Simulation summary

dried non-crystalline SiO₂ featuring exposed, strained Si sites and free OH groups at an areal density of 1.4 nm⁻², reaction [C4H9S]* + MoCl5 → Cl* + [C4H9S]MoCl4 at a full inhibitor layer of butanethiol (bound by BuSH → C4H9S* + H*; 0.7 per nm²), 1.45 nm² cell, gas at 10 Pa
functional: transition-state theory on rev-vdW-DF2//r2SCAN+rVV10
remark: not checked against measurements; an unconfirmed saddle; one patch of a glass that a learned potential made; the slab has a lower form; with estimated vibrations
log10 of the net rate per site in s⁻¹, ignoring competing reactions (250 °C): -3.0
log10 of the net rate per site in s⁻¹, ignoring competing reactions (400 °C): -2.7
log10 of the net rate per site in s⁻¹, ignoring competing reactions (550 °C): -2.4

amorphous Si₃N₄ with 4.3 NH₂ and 4.3 NH per 100 Å² of surface, reaction [C2H4S2]H* + MoO2Cl2 → [C2H4S2]MoO2Cl* + HCl at a full inhibitor layer of 1,2-ethanedithiol (bound by ethanedithiol + NH2* → C2H5S2* + NH3; 3.4 per nm²), 1.16 nm² cell, gas at 10 Pa
functional: transition-state theory on HSE06-D3(BJ)//r2SCAN+rVV10
remark: not checked against measurements; its edge-sharing tetrahedra may be unusually reactive; one patch of a glass that a learned potential made; the reference layer relaxed to a lower form; the slab has a lower form; with estimated vibrations
log10 of the net rate per site in s⁻¹, ignoring competing reactions (250 °C): -2.5
log10 of the net rate per site in s⁻¹, ignoring competing reactions (400 °C): -2.1
log10 of the net rate per site in s⁻¹, ignoring competing reactions (550 °C): -1.8